First-principles data

r2SCAN+rVV10 run on bare tungsten(110), reaction Mo(NMe2)4 → Mo(NMe2)3* + NMe2* (Mo(NMe2)4 = tetrakis(dimethylamido)molybdenum) at a full inhibitor layer of aniline (bound by aniline → C6H6N* + ½ H2; 2.0 per nm²), cell footprint 1.48 nm² (remark: its electronic state is in doubt) finished: Mo–N distance of the forming or breaking bond in the activated complex = 2.61 Å, Mo–W distance of the forming or breaking bond in the activated complex = 2.92 Å, N–W distance of the forming or breaking bond in the activated complex = 2.24 Å